First-principles data

r²SCAN+rVV10 gives PbAl2Te4 (Pccn, no. 56) (temperature: 300) a max. principal κ_L (300 K, BTE, r2SCAN) of 0.58 W m⁻¹ K⁻¹, a κ_L (avg., isotopically pure, 300 K, r2SCAN-BTE) of 0.36 W m⁻¹ K⁻¹, a four-phonon contribution to the total scattering rate of heat-carrying phonons at 300 K (BTE, r2SCAN) of 22.1 %, a κ-weighted median phonon MFP (r2SCAN, BTE, 300 K) of 1.9 nm, a κ_L along a at 300 K (BTE, r2SCAN) of 0.58 W m⁻¹ K⁻¹ and a lattice thermal conductivity along the b axis at 300 K (BTE, r2SCAN) of 0.29 W m⁻¹ K⁻¹.

r²SCAN predicts that stannite-type CuZn2GaSe4 has a max. principal κ_L (300 K, BTE, r2SCAN) of 10.00 W m⁻¹ K⁻¹.

r²SCAN predicts that Ag2CuTaTe4 (P-42m, no. 111) (temperature: 300) has a max. principal κ_L (300 K, BTE, r2SCAN) of 3.23 W m⁻¹ K⁻¹, a κ_L (avg., isotopically pure, 300 K, r2SCAN-BTE) of 2.68 W m⁻¹ K⁻¹, a four-phonon contribution to the total scattering rate of heat-carrying phonons at 300 K (BTE, r2SCAN) of 15.5 %, a κ-weighted median phonon MFP (r2SCAN, BTE, 300 K) of 118.3 nm, a κ_L along a at 300 K (BTE, r2SCAN) of 2.38 W m⁻¹ K⁻¹ and a lattice thermal conductivity along the b axis at 300 K (BTE, r2SCAN) of 2.38 W m⁻¹ K⁻¹.

r²SCAN predicts that Al4BiSb3 (R3m, no. 160) (temperature: 300) has a max. principal κ_L (300 K, BTE, r2SCAN) of 33.24 W m⁻¹ K⁻¹, a κ_L (avg., isotopically pure, 300 K, r2SCAN-BTE) of 28.88 W m⁻¹ K⁻¹, a four-phonon contribution to the total scattering rate of heat-carrying phonons at 300 K (BTE, r2SCAN) of 19.5 %, a κ-weighted median phonon MFP (r2SCAN, BTE, 300 K) of 187.2 nm, a κ_L along a at 300 K (BTE, r2SCAN) of 33.24 W m⁻¹ K⁻¹ and a lattice thermal conductivity along the b axis at 300 K (BTE, r2SCAN) of 33.24 W m⁻¹ K⁻¹.

r²SCAN gives LiCu2TaS4 (P-42m) (temperature: 300) a max. principal κ_L (300 K, BTE, r2SCAN) of 6.60 W m⁻¹ K⁻¹, a κ_L (avg., isotopically pure, 300 K, r2SCAN-BTE) of 5.08 W m⁻¹ K⁻¹, a four-phonon contribution to the total scattering rate of heat-carrying phonons at 300 K (BTE, r2SCAN) of 11.8 %, a κ-weighted median phonon MFP (r2SCAN, BTE, 300 K) of 76.6 nm, a κ_L along a at 300 K (BTE, r2SCAN) of 6.60 W m⁻¹ K⁻¹ and a lattice thermal conductivity along the b axis at 300 K (BTE, r2SCAN) of 6.60 W m⁻¹ K⁻¹.

r²SCAN gives ZnCo2O4 (zinc cobaltite) (Fd-3m, no. 227) (temperature: 300, grain: 1000) a max. principal κ_L (300 K, BTE, r2SCAN) of 57.68 W m⁻¹ K⁻¹, a κ_L (avg., isotopically pure, 300 K, r2SCAN-BTE) of 60.11 W m⁻¹ K⁻¹, a four-phonon contribution to the total scattering rate of heat-carrying phonons at 300 K (BTE, r2SCAN) of 4.1 %, a κ-weighted median phonon MFP (r2SCAN, BTE, 300 K) of 217.7 nm, a κ_L along a at 300 K (BTE, r2SCAN) of 57.68 W m⁻¹ K⁻¹ and a lattice thermal conductivity along the b axis at 300 K (BTE, r2SCAN) of 57.68 W m⁻¹ K⁻¹.

r²SCAN predicts that AgAlSi2As4 (I-4, no. 82) (temperature: 300, grain: 50) has a max. principal κ_L (300 K, BTE, r2SCAN) of 12.12 W m⁻¹ K⁻¹, a κ_L (avg., isotopically pure, 300 K, r2SCAN-BTE) of 11.37 W m⁻¹ K⁻¹, a four-phonon contribution to the total scattering rate of heat-carrying phonons at 300 K (BTE, r2SCAN) of 14.1 %, a κ-weighted median phonon MFP (r2SCAN, BTE, 300 K) of 201.2 nm, a κ_L along a at 300 K (BTE, r2SCAN) of 12.12 W m⁻¹ K⁻¹ and a lattice thermal conductivity along the b axis at 300 K (BTE, r2SCAN) of 12.12 W m⁻¹ K⁻¹.

r²SCAN+rVV10 predicts that ordered CdAs0.25P0.75 (P2_1, no. 4) (temperature: 300) has a max. principal κ_L (300 K, BTE, r2SCAN) of 1.78 W m⁻¹ K⁻¹, a κ_L (avg., isotopically pure, 300 K, r2SCAN-BTE) of 1.59 W m⁻¹ K⁻¹, a four-phonon contribution to the total scattering rate of heat-carrying phonons at 300 K (BTE, r2SCAN) of 14.1 %, a κ-weighted median phonon MFP (r2SCAN, BTE, 300 K) of 53.8 nm, a κ_L along a at 300 K (BTE, r2SCAN) of 1.35 W m⁻¹ K⁻¹ and a lattice thermal conductivity along the b axis at 300 K (BTE, r2SCAN) of 1.60 W m⁻¹ K⁻¹.

r²SCAN predicts that Be2PdO3 (P4_2/mmc, no. 131) (temperature: 300) has a max. principal κ_L (300 K, BTE, r2SCAN) of 103.62 W m⁻¹ K⁻¹, a κ_L (avg., isotopically pure, 300 K, r2SCAN-BTE) of 87.69 W m⁻¹ K⁻¹, a four-phonon contribution to the total scattering rate of heat-carrying phonons at 300 K (BTE, r2SCAN) of 2.9 %, a κ-weighted median phonon MFP (r2SCAN, BTE, 300 K) of 70.4 nm, a κ_L along a at 300 K (BTE, r2SCAN) of 103.62 W m⁻¹ K⁻¹ and a lattice thermal conductivity along the b axis at 300 K (BTE, r2SCAN) of 103.62 W m⁻¹ K⁻¹.

r²SCAN gives BaSnGeAs2 (P4_2mc, no. 105) (temperature: 300) a max. principal κ_L (300 K, BTE, r2SCAN) of 0.91 W m⁻¹ K⁻¹, a κ_L (avg., isotopically pure, 300 K, r2SCAN-BTE) of 0.90 W m⁻¹ K⁻¹, a four-phonon contribution to the total scattering rate of heat-carrying phonons at 300 K (BTE, r2SCAN) of 10.1 %, a κ-weighted median phonon MFP (r2SCAN, BTE, 300 K) of 33.7 nm, a κ_L along a at 300 K (BTE, r2SCAN) of 0.91 W m⁻¹ K⁻¹ and a lattice thermal conductivity along the b axis at 300 K (BTE, r2SCAN) of 0.91 W m⁻¹ K⁻¹.

r²SCAN+rVV10 gives Cd6InSb4I3 (R3, no. 146) (temperature: 300) a max. principal κ_L (300 K, BTE, r2SCAN) of 0.65 W m⁻¹ K⁻¹, a κ_L (avg., isotopically pure, 300 K, r2SCAN-BTE) of 0.64 W m⁻¹ K⁻¹, a four-phonon contribution to the total scattering rate of heat-carrying phonons at 300 K (BTE, r2SCAN) of 31.3 %, a κ-weighted median phonon MFP (r2SCAN, BTE, 300 K) of 42.2 nm, a κ_L along a at 300 K (BTE, r2SCAN) of 0.65 W m⁻¹ K⁻¹ and a lattice thermal conductivity along the b axis at 300 K (BTE, r2SCAN) of 0.65 W m⁻¹ K⁻¹.

r²SCAN gives Zn2Ga2O5 (Cm, no. 8) (temperature: 300) a max. principal κ_L (300 K, BTE, r2SCAN) of 20.02 W m⁻¹ K⁻¹, a κ_L (avg., isotopically pure, 300 K, r2SCAN-BTE) of 13.40 W m⁻¹ K⁻¹, a four-phonon contribution to the total scattering rate of heat-carrying phonons at 300 K (BTE, r2SCAN) of 11.0 %, a κ-weighted median phonon MFP (r2SCAN, BTE, 300 K) of 69.0 nm, a κ_L along a at 300 K (BTE, r2SCAN) of 10.21 W m⁻¹ K⁻¹ and a lattice thermal conductivity along the b axis at 300 K (BTE, r2SCAN) of 20.02 W m⁻¹ K⁻¹.

r²SCAN predicts that Zn2GaO2N (P63mc) (temperature: 300) has a max. principal κ_L (300 K, BTE, r2SCAN) of 52.23 W m⁻¹ K⁻¹, a κ_L (avg., isotopically pure, 300 K, r2SCAN-BTE) of 51.09 W m⁻¹ K⁻¹, a four-phonon contribution to the total scattering rate of heat-carrying phonons at 300 K (BTE, r2SCAN) of 8.7 %, a κ-weighted median phonon MFP (r2SCAN, BTE, 300 K) of 193.2 nm, a κ_L along a at 300 K (BTE, r2SCAN) of 52.23 W m⁻¹ K⁻¹ and a lattice thermal conductivity along the b axis at 300 K (BTE, r2SCAN) of 52.23 W m⁻¹ K⁻¹.

r²SCAN predicts that Sc2O3 (scandium sesquioxide) (R-3c, no. 167) (temperature: 300) has a max. principal κ_L (300 K, BTE, r2SCAN) of 15.83 W m⁻¹ K⁻¹, a κ_L (avg., isotopically pure, 300 K, r2SCAN-BTE) of 15.80 W m⁻¹ K⁻¹, a four-phonon contribution to the total scattering rate of heat-carrying phonons at 300 K (BTE, r2SCAN) of 3.5 %, a κ-weighted median phonon MFP (r2SCAN, BTE, 300 K) of 51.6 nm, a κ_L along a at 300 K (BTE, r2SCAN) of 15.83 W m⁻¹ K⁻¹ and a lattice thermal conductivity along the b axis at 300 K (BTE, r2SCAN) of 15.83 W m⁻¹ K⁻¹. When Sc2O3 (Ia-3) is measured, the thermal conductivity is 16.5 W/(m K) (undoped).

r²SCAN predicts that MgGeP2 (magnesium germanium diphosphide) (P-4m2, no. 115) (temperature: 300) has a max. principal κ_L (300 K, BTE, r2SCAN) of 34.84 W m⁻¹ K⁻¹, a κ_L (avg., isotopically pure, 300 K, r2SCAN-BTE) of 32.81 W m⁻¹ K⁻¹, a four-phonon contribution to the total scattering rate of heat-carrying phonons at 300 K (BTE, r2SCAN) of 7.5 %, a κ-weighted median phonon MFP (r2SCAN, BTE, 300 K) of 104.5 nm, a κ_L along a at 300 K (BTE, r2SCAN) of 34.84 W m⁻¹ K⁻¹ and a lattice thermal conductivity along the b axis at 300 K (BTE, r2SCAN) of 34.84 W m⁻¹ K⁻¹.

r²SCAN+rVV10 gives Ag2MgGeTe4 (I-4) (temperature: 300) a max. principal κ_L (300 K, BTE, r2SCAN) of 0.89 W m⁻¹ K⁻¹, a κ_L (avg., isotopically pure, 300 K, r2SCAN-BTE) of 0.88 W m⁻¹ K⁻¹, a four-phonon contribution to the total scattering rate of heat-carrying phonons at 300 K (BTE, r2SCAN) of 28.4 %, a κ-weighted median phonon MFP (r2SCAN, BTE, 300 K) of 35.4 nm, a κ_L along a at 300 K (BTE, r2SCAN) of 0.89 W m⁻¹ K⁻¹ and a lattice thermal conductivity along the b axis at 300 K (BTE, r2SCAN) of 0.89 W m⁻¹ K⁻¹.

r²SCAN+rVV10 predicts that B2AsP (P-4m2) (temperature: 300) has a max. principal κ_L (300 K, BTE, r2SCAN) of 450.31 W m⁻¹ K⁻¹, a κ_L (avg., isotopically pure, 300 K, r2SCAN-BTE) of 447.75 W m⁻¹ K⁻¹, a four-phonon contribution to the total scattering rate of heat-carrying phonons at 300 K (BTE, r2SCAN) of 4.5 %, a κ-weighted median phonon MFP (r2SCAN, BTE, 300 K) of 742.7 nm, a κ_L along a at 300 K (BTE, r2SCAN) of 450.31 W m⁻¹ K⁻¹ and a lattice thermal conductivity along the b axis at 300 K (BTE, r2SCAN) of 450.31 W m⁻¹ K⁻¹.

r²SCAN+rVV10 gives Ag2MgSiTe4 (I-42m) (temperature: 300) a max. principal κ_L (300 K, BTE, r2SCAN) of 1.09 W m⁻¹ K⁻¹, a κ_L (avg., isotopically pure, 300 K, r2SCAN-BTE) of 0.98 W m⁻¹ K⁻¹, a four-phonon contribution to the total scattering rate of heat-carrying phonons at 300 K (BTE, r2SCAN) of 28.1 %, a κ-weighted median phonon MFP (r2SCAN, BTE, 300 K) of 10.8 nm, a κ_L along a at 300 K (BTE, r2SCAN) of 1.09 W m⁻¹ K⁻¹ and a lattice thermal conductivity along the b axis at 300 K (BTE, r2SCAN) of 1.09 W m⁻¹ K⁻¹.

r²SCAN+rVV10 predicts that KTlIn2TeSe3 (P4/mbm, no. 127) has a max. principal κ_L (300 K, BTE, r2SCAN) of 0.75 W m⁻¹ K⁻¹.

r²SCAN+rVV10 predicts that AgAlSe2 (Pna21) (temperature: 300) has a max. principal κ_L (300 K, BTE, r2SCAN) of 0.69 W m⁻¹ K⁻¹, a κ_L (avg., isotopically pure, 300 K, r2SCAN-BTE) of 0.61 W m⁻¹ K⁻¹, a four-phonon contribution to the total scattering rate of heat-carrying phonons at 300 K (BTE, r2SCAN) of 26.7 %, a κ-weighted median phonon MFP (r2SCAN, BTE, 300 K) of 9.1 nm, a κ_L along a at 300 K (BTE, r2SCAN) of 0.51 W m⁻¹ K⁻¹ and a lattice thermal conductivity along the b axis at 300 K (BTE, r2SCAN) of 0.69 W m⁻¹ K⁻¹.

r²SCAN gives YScSi2O4N2 (C2/c, no. 15) (temperature: 300) a max. principal κ_L (300 K, BTE, r2SCAN) of 13.35 W m⁻¹ K⁻¹, a κ_L (avg., isotopically pure, 300 K, r2SCAN-BTE) of 10.41 W m⁻¹ K⁻¹, a four-phonon contribution to the total scattering rate of heat-carrying phonons at 300 K (BTE, r2SCAN) of 2.7 %, a κ-weighted median phonon MFP (r2SCAN, BTE, 300 K) of 56.7 nm, a κ_L along a at 300 K (BTE, r2SCAN) of 9.89 W m⁻¹ K⁻¹ and a lattice thermal conductivity along the b axis at 300 K (BTE, r2SCAN) of 8.10 W m⁻¹ K⁻¹.

r²SCAN predicts that ZnRh2Se4 (Fd-3m, no. 227) (temperature: 300) has a max. principal κ_L (300 K, BTE, r2SCAN) of 14.00 W m⁻¹ K⁻¹, a κ_L (avg., isotopically pure, 300 K, r2SCAN-BTE) of 14.36 W m⁻¹ K⁻¹, a four-phonon contribution to the total scattering rate of heat-carrying phonons at 300 K (BTE, r2SCAN) of 4.6 %, a κ-weighted median phonon MFP (r2SCAN, BTE, 300 K) of 130.5 nm, a κ_L along a at 300 K (BTE, r2SCAN) of 14.00 W m⁻¹ K⁻¹ and a lattice thermal conductivity along the b axis at 300 K (BTE, r2SCAN) of 14.00 W m⁻¹ K⁻¹.

r²SCAN predicts that BeW6O12 (R3) (temperature: 300) has a max. principal κ_L (300 K, BTE, r2SCAN) of 19.45 W m⁻¹ K⁻¹, a κ_L (avg., isotopically pure, 300 K, r2SCAN-BTE) of 17.82 W m⁻¹ K⁻¹, a four-phonon contribution to the total scattering rate of heat-carrying phonons at 300 K (BTE, r2SCAN) of 2.4 %, a κ-weighted median phonon MFP (r2SCAN, BTE, 300 K) of 266.8 nm, a κ_L along a at 300 K (BTE, r2SCAN) of 16.85 W m⁻¹ K⁻¹ and a lattice thermal conductivity along the b axis at 300 K (BTE, r2SCAN) of 16.85 W m⁻¹ K⁻¹.

r²SCAN gives MnSiN2 (manganese silicon nitride) (Pna2_1, no. 33) (temperature: 300) (remark: without scattering by spins) a max. principal κ_L (300 K, BTE, r2SCAN) of 44.34 W m⁻¹ K⁻¹, a κ_L (avg., isotopically pure, 300 K, r2SCAN-BTE) of 43.81 W m⁻¹ K⁻¹, a κ_L along a at 300 K (BTE, r2SCAN) of 44.34 W m⁻¹ K⁻¹, a lattice thermal conductivity along the b axis at 300 K (BTE, r2SCAN) of 42.62 W m⁻¹ K⁻¹ and a c-axis lattice thermal conductivity at 300 K from the Boltzmann transport equation with r2SCAN of 44.20 W m⁻¹ K⁻¹.

r²SCAN predicts that CsRbAl6Ge2Sb4 (Pm) (temperature: 300) has a max. principal κ_L (300 K, BTE, r2SCAN) of 1.13 W m⁻¹ K⁻¹, a κ_L (avg., isotopically pure, 300 K, r2SCAN-BTE) of 1.07 W m⁻¹ K⁻¹, a four-phonon contribution to the total scattering rate of heat-carrying phonons at 300 K (BTE, r2SCAN) of 23.8 %, a κ-weighted median phonon MFP (r2SCAN, BTE, 300 K) of 6.0 nm, a κ_L along a at 300 K (BTE, r2SCAN) of 0.99 W m⁻¹ K⁻¹ and a lattice thermal conductivity along the b axis at 300 K (BTE, r2SCAN) of 1.13 W m⁻¹ K⁻¹.

r²SCAN predicts that MgO2 (Pa-3) (temperature: 300) has a max. principal κ_L (300 K, BTE, r2SCAN) of 39.49 W m⁻¹ K⁻¹, a κ_L (avg., isotopically pure, 300 K, r2SCAN-BTE) of 42.05 W m⁻¹ K⁻¹, a four-phonon contribution to the total scattering rate of heat-carrying phonons at 300 K (BTE, r2SCAN) of 7.0 %, a κ-weighted median phonon MFP (r2SCAN, BTE, 300 K) of 34.7 nm, a κ_L along a at 300 K (BTE, r2SCAN) of 39.49 W m⁻¹ K⁻¹ and a lattice thermal conductivity along the b axis at 300 K (BTE, r2SCAN) of 39.49 W m⁻¹ K⁻¹.

r²SCAN+rVV10 predicts that Se2S (C2, no. 5) (temperature: 300) has a max. principal κ_L (300 K, BTE, r2SCAN) of 3.81 W m⁻¹ K⁻¹, a κ_L (avg., isotopically pure, 300 K, r2SCAN-BTE) of 1.79 W m⁻¹ K⁻¹, a four-phonon contribution to the total scattering rate of heat-carrying phonons at 300 K (BTE, r2SCAN) of 13.0 %, a κ-weighted median phonon MFP (r2SCAN, BTE, 300 K) of 10.6 nm, a κ_L along a at 300 K (BTE, r2SCAN) of 0.88 W m⁻¹ K⁻¹ and a lattice thermal conductivity along the b axis at 300 K (BTE, r2SCAN) of 0.63 W m⁻¹ K⁻¹.

r²SCAN+rVV10 gives ordered MgTe0.25Se0.75 (R3m, no. 160) a max. principal κ_L (300 K, BTE, r2SCAN) of 13.35 W m⁻¹ K⁻¹.

r²SCAN+rVV10 gives CdZnAs4 (F222) (temperature: 300) a max. principal κ_L (300 K, BTE, r2SCAN) of 4.85 W m⁻¹ K⁻¹, a κ_L (avg., isotopically pure, 300 K, r2SCAN-BTE) of 3.88 W m⁻¹ K⁻¹, a four-phonon contribution to the total scattering rate of heat-carrying phonons at 300 K (BTE, r2SCAN) of 8.7 %, a κ-weighted median phonon MFP (r2SCAN, BTE, 300 K) of 63.2 nm, a κ_L along a at 300 K (BTE, r2SCAN) of 3.54 W m⁻¹ K⁻¹ and a lattice thermal conductivity along the b axis at 300 K (BTE, r2SCAN) of 3.16 W m⁻¹ K⁻¹.

r²SCAN gives Mg5Sn3(CN2)2N6 (R-3m, no. 166) (temperature: 300) a max. principal κ_L (300 K, BTE, r2SCAN) of 14.74 W m⁻¹ K⁻¹, a κ_L (avg., isotopically pure, 300 K, r2SCAN-BTE) of 12.23 W m⁻¹ K⁻¹, a four-phonon contribution to the total scattering rate of heat-carrying phonons at 300 K (BTE, r2SCAN) of 9.2 %, a κ-weighted median phonon MFP (r2SCAN, BTE, 300 K) of 21.3 nm, a κ_L along a at 300 K (BTE, r2SCAN) of 14.74 W m⁻¹ K⁻¹ and a lattice thermal conductivity along the b axis at 300 K (BTE, r2SCAN) of 14.74 W m⁻¹ K⁻¹.

r²SCAN+rVV10 predicts that ordered Mg0.25Cd0.75Sb2 (C222, no. 21) (temperature: 300) has a max. principal κ_L (300 K, BTE, r2SCAN) of 1.91 W m⁻¹ K⁻¹, a κ_L (avg., isotopically pure, 300 K, r2SCAN-BTE) of 1.47 W m⁻¹ K⁻¹, a four-phonon contribution to the total scattering rate of heat-carrying phonons at 300 K (BTE, r2SCAN) of 13.2 %, a κ-weighted median phonon MFP (r2SCAN, BTE, 300 K) of 56.3 nm, a κ_L along a at 300 K (BTE, r2SCAN) of 1.14 W m⁻¹ K⁻¹ and a lattice thermal conductivity along the b axis at 300 K (BTE, r2SCAN) of 1.33 W m⁻¹ K⁻¹.

r²SCAN predicts that ZrGe2O6 (P42/mnm) (temperature: 300) has a max. principal κ_L (300 K, BTE, r2SCAN) of 10.81 W m⁻¹ K⁻¹, a κ_L (avg., isotopically pure, 300 K, r2SCAN-BTE) of 9.84 W m⁻¹ K⁻¹, a four-phonon contribution to the total scattering rate of heat-carrying phonons at 300 K (BTE, r2SCAN) of 4.0 %, a κ-weighted median phonon MFP (r2SCAN, BTE, 300 K) of 14.2 nm, a κ_L along a at 300 K (BTE, r2SCAN) of 9.07 W m⁻¹ K⁻¹ and a lattice thermal conductivity along the b axis at 300 K (BTE, r2SCAN) of 9.07 W m⁻¹ K⁻¹.